- ScW (space group P4/nmm, #129), (001) surface, slab thickness = 7.5 Å: r2SCAN theoretical bandgap energy 0.0 eV
- Ge3C2 (space group Imm2), (110) surface, 11.4 Å film: HISS+SOC theoretical bandgap energy 0.7 eV
- GaBAs2 (space group P3m1), (11-20) surface, 14.6 Å film: PBEsol+D3(BJ) (remark: doubtful: the gap is so narrow that the bands may be crossed or inverted) theoretical bandgap energy 0.1 eV
- TaAu5, (10-10)-oriented film, ~13 Å slab cut parallel to {11-20} of the hexagonal parent structure, with Hg occupying the outermost Au sites: HSE06 theoretical bandgap energy 0.0 eV
- Rb2TlBr3 (space group Immm), (001) surface, 21.5 Å film: HSE06 theoretical bandgap energy 4.4 eV
- Y2ScN3 (space group Immm, #71), (010) surface, slab thickness = 9.5 Å: HISS theoretical bandgap energy 1.7 eV
- MgYAl (space group P6_3/mmc, #194), (10-10) surface, slab thickness = 8.7 Å: HSEsol theoretical bandgap energy 0.0 eV
- Mg2Au3Bi (space group P4/mmm, #123), (110) surface, slab thickness = 7.1 Å: r2SCAN+SOC theoretical bandgap energy 0.0 eV
- In2PBi (space group I-42d), (110) surface, 6.7 Å film: evGW0@r2SCAN theoretical bandgap energy 1.1 eV
- MgY2S3, (100) film, about 8 Å thick ({110} on the underlying cubic axes), with La for the outermost Y: HISS theoretical bandgap energy 0.0 eV
- RuIr (space group Pmma, #51), (001) surface, slab thickness = 9.4 Å: r2SCAN theoretical bandgap energy 0.0 eV
- Y3Pt2Ni (space group P4/mmm), (101) surface, 13.0 Å film: r2SCAN+rVV10 theoretical bandgap energy 0.0 eV
- K3LaF6 (space group C2/m, #12), (010) surface, slab thickness = 10.0 Å: HSE06 theoretical bandgap energy 7.1 eV
- Cu2ZnIn2Se4S (space group Cm): AM05 theoretical bandgap energy 0.0 eV
- CdSnHg2Se4 (space group Pmn2_1, #31): HSE06 theoretical bandgap energy 1.4 eV
- Eu2CoRu3Si4 (space group C222, #21): r2SCAN theoretical bandgap energy 0.0 eV
- TaW3Mo4 (space group Immm, #71), (100) surface, slab thickness = 7.9 Å: HSE06 theoretical bandgap energy 0.0 eV
- HfAu5 (space group C2/m, #12), (100) surface, slab thickness = 8.8 Å: HSE06 theoretical bandgap energy 0.0 eV
- AcZnAsO (space group P4/nmm, #129): HSEsol theoretical bandgap energy 1.1 eV
- FeAl6Ge2 (space group P-62m, #189): WC theoretical bandgap energy 0.0 eV
- Y2Cu2GeSn (space group P3m1), (11-20) surface, 6.5 Å film: HSE06 theoretical bandgap energy 0.0 eV
- Pt2NiPdGe2 (space group P-4m2, #115): r2SCAN theoretical bandgap energy 0.0 eV
- Ta2Mo3S10 (space group Cm), sheet, 2 layers: HSE06+D3(BJ) theoretical bandgap energy 0.0 eV
- Pd13Si2 (space group P-1, #2): r2SCAN+SOC theoretical bandgap energy 0.0 eV